Calculated properties

A nickel substitutional on copper in monoclinic CuBe2AlS4 (copper beryllium aluminum sulfide) [Pc, #7] was studied in the study of a defect (r2SCAN, along one configuration coordinate), where its defect electron-phonon coupling strength (Huang-Rhys S) equals 5.4 and its RT width of the acceptor PL band equals 0.31 eV.
Within DFT (r2SCAN), cubic intermetallic Y4Rh3Pt9 [Pm-3m, #221] (remark: the magnetic order is undecided) is found to have a maximum local magnetic moment of 0.46 μB, a magnetization of 0.00 T, a spin polarization ratio at the Fermi energy (absolute value) of 0.00 % and a FM stabilisation energy against the most favourable competing order of -3 meV per magnetic atom.
Within PET-MAD, on structures that it relaxed and DFT didn't, a (110)-oriented surface of orthorhombic Mg3V2O8 (magnesium vanadium oxide) [Cmce, #64] (remark: on (110), with the saddle 0.90 eV below the gas) is found to have an E_a(H2O(g) dissociative adsorption, MLIP//MLIP) of 0.00 eV.
monoclinic Bi23MoAs8Se24 [Cm, #8] was studied in hybrid DFT (HSE06), where its theoretical electronic band gap equals 0.43 eV.
Within DFT (r2SCAN), tetragonal Ce16Cu2Zr3O40 (cerium copper zirconium oxide) [I4/m, #87] is found to have an average volume per atom of 12.9 A^3/atom.
Within r2SCAN+rVV10, tetragonal intermetallic Lu2Pd [I4/mmm, #139] is found to have a maximum local magnetic moment of 0.20 μB, a magnetization of 0.00 T, a spin polarization ratio at the Fermi energy (absolute value) of 0.00 % and a FM stabilisation energy against the most favourable competing order of -6.8 meV per magnetic atom.
AgScIn7Al7O24 [P3m1] was studied in r2SCANh, where its theoretical electronic band gap equals 1.67 eV.
tetragonal intermetallic Fe2Co4ZnAl [P4/mmm, #123] was studied in DFT (r2SCAN), where its formation energy per atom equals -0.22 eV per atom.
Within DFT (PBEsol), Zr3Ta6C7 [P-31m] is found to have an average volume per atom of 12.7 A^3/atom.
Within DFT (r2SCAN), rhombohedral intermetallic RhCu7Al6 [R-3m, #166] is found to have an energy above the lowest-energy combination of other phases of 25 meV/atom and an electronic DOS g(E_F) of 0.22 per eV per atom.
KYZrO4 [Pmc21] was studied in DFT (r2SCAN), where its formation energy per atom equals -3.36 eV per atom.
orthorhombic Pb3HfO8 (lead hafnium oxide) [Cmmm, #65] was studied in hybrid DFT (HSE06), where its theoretical electronic band gap equals 1.64 eV.
α-ThSi2-type LaSi2 [I41/amd] was studied in DFT (r2SCAN), where its shear modulus G equals 42 GPa and its Young's modulus equals 108 GPa.
Within DFT (r2SCAN), tetragonal Fe3AlSi2 (iron aluminum silicide) [P4/mmm, #123] is found to have an average volume per atom of 10.5 A^3/atom.
monoclinic HfW2O8 (hafnium tungsten oxide) [C2/c, #15] was studied in DFT (r2SCAN), where its net magnetic moment μ equals 0.00 μB per atom.
Within DFT (r2SCAN), trigonal Bi2Zn3B7N7 [P3, #143] is found to have a mass density of 3.12 g/cm^3.
triclinic PbTi14Sn4TcO40 [P-1, #2] was studied in DFT (r2SCAN), where its net magnetic moment μ equals 0.00 μB per atom.
Within r2SCAN+rVV10, monoclinic Cs2AsSe2 [C2/m, #12] is found to have a K_0 of 14 GPa.
A neutral magnesium vacancy in orthorhombic intermetallic Mg2Ni3Pt [Cmcm, #63] was studied in DFT (r2SCAN), where its vacancy-induced change in total magnetic moment equals 0.78 μB.
Within r2SCAN+U, Ca7BeMn8Te8O48 [P1] is found to have an average volume per atom of 12.3 A^3/atom.
Be22Al3Si24P47 [P2] was studied in LAK, where its formation energy per atom equals -0.41 eV per atom.
orthorhombic NbGeB [Cmcm, #63] was studied in DFT (r2SCAN), where its mass density equals 7.77 g/cm^3, its atomization energy per atom equals 5.94 eV per atom and its electronic DOS g(E_F) equals 0.155 per eV per atom.
Within DFT (r2SCAN), the (100) surface of NaAgBeSiS4 [I-4] is found to have a γ_surf of 0.46 J/m².
ThW2 [Fd-3m] was studied in DFT (r2SCAN), where its formation energy per atom equals 0.23 eV per atom.